Calculated properties

Within ωB97X-D3(BJ), the reactant complex of the gas-phase protolysis MnCp2 + CH3C(O)OH → Mn(CH3C(O)O)Cp + CpH (sextet) is found to have a Mn-C distance (bond that the reaction breaks) of 2.36 Å, a Mn-C Mayer bond order (bond that the reaction breaks) of 1.13, a H-O distance (bond that the reaction breaks) of 0.98 Å, a H-O Mayer bond order (bond that the reaction breaks) of 0.89, a Mn-O distance (bond that the reaction forms) of 2.28 Å and a Mn-O Mayer bond order (bond that the reaction forms) of 0.24.

the gas-phase ligand exchange MnCp2 + Al(CH3)3 → Mn(CH3)Cp + Al(CH3)2Cp was studied in ωB97X-D3(BJ) (remark: a ground state's spin is unsure), where its Mn-C distance (reacting bond in the first reactant) equals 2.39 Å, its Mn-C Mayer bond order (reacting bond in the first reactant) equals 1.41 and its Hirshfeld charge on the Mn in the first reactant equals 0.37 e.